First-principles data

Q: What does GGA-PBEsol give for the (001) surface of Fe5Co6Ga [Immm] (11.9 Å film)?
A: The E_vac − E_F is 5.09 eV.

Task: estimate the r²SCAN result for Al₂SiZr [#139].
Answer: N(E) within ~0.4 eV of E_F 0.342 states/eV per atom

Q: What does HSE give for a neutral Te-on-S antisite (site 4 of 4) in a sheet of W2MoS4Te2 (27-atom cell, from the pure elements) (remark: doubtful: it includes the strain energy of another functional's geometry)?
A: The E_f is 0.80 eV.

Task: estimate the WC result for a (100) thin film of BeCN₂ (about 9 Å thick (on the ordered crystal's own axes)).
Answer: valence band maximum below the vacuum level 5.93 eV